DFT results

Q: What does DD-RSH-CAM give for N on Se's site in MgZn7Se8 [F-43m] (an ordered alloy, on the 16e site with 3 Zn + 1 Mg neighbours at a mean 2.47 Å)?
A: The shortest N–Zn bond length, q = -1 is 1.96 Å and the N displacement from the ideal lattice site, charge state -1 is 0.03 Å.